formula  symmetry  functional  remark  result
Al3Co4Fe  R-3m, rhombohedral  DFT-r2SCAN  -  maximum magnetic moment on an individual atom 2.95 μB; J_s 0.70 T; absolute spin polarisation at the Fermi level 40 %; E(lowest non-FM order) − E(FM) 6 meV per magnetic atom
Rb2MnO4  Pnma  r2SCAN+U  the magnetic order is undecided  maximum magnetic moment on an individual atom 0.82 μB; J_s 0.09 T; E(lowest non-FM order) − E(FM) 0.0 meV per magnetic atom
Fe3Mn13  Amm2, orthorhombic  DFT-r2SCAN  -  maximum magnetic moment on an individual atom 3.62 μB; J_s 0.32 T; absolute spin polarisation at the Fermi level 18 %
K4Ni3O6  P1  r2SCAN+U  -  maximum magnetic moment on an individual atom 0.79 μB; J_s 0.00 T; E(lowest non-FM order) − E(FM) -2 meV per magnetic atom